| Formula | Case | Theory | Remark | O K-edge onset energy (σ = 0.25 Mb) [eV] | Normalized first moment of the O K-edge XAS spectrum over 528–548 eV [eV] | X-ray absorption peak energy E$_{p}$ (O K edge, 1st of 2 peaks) [eV] | Photon energy of O K-edge absorption peak 2 of 2 [eV] |
|---|---|---|---|---|---|---|---|
| am-InGaZnO$_{4}$ | O atom (neighbours Ga at 2.07 Å (which has 5 O), In at 2.09 Å (5 O), In at 2.13 Å (6 O), Zn at 2.27 Å (5 O)), defect-free, quenched sample 7, rearranged to a lower form, 1 eV broadening, energy scale calibrated to ZnO's measured peak | LAK with a full core hole on r²SCAN geometries | such values missed their lab check; a learned potential made the glass | 531.19 | 538.30 | 533.0 | 539.0 |